Calculated properties

DFT (PBEsol) predicts that orthorhombic Al2AsGa2P3 in No. 38 has a calculated band gap of 1.23 eV.

DFT (PBE) gives the (11-20) facet of trigonal Cd2SSe in No. 156 (6.4 Å film) a calculated band gap of 1.84 eV.

DFT (PBEsol) gives the (100) surface of PtCu5 in C2/m (10.5 Å film) a calculated band gap of 0.00 eV.

PBE0@PBE predicts that a sheet of PbCdTe2 in R3m (1 layer) has a calculated band gap of 2.34 eV.